Calculated properties

1. Sc3RhInAl2Ge2 (Amm2): r2SCAN occupation n_4p per Ge atom 3.2, DOS-weighted average of E − EF over occupied Ge 4p states -3.45 eV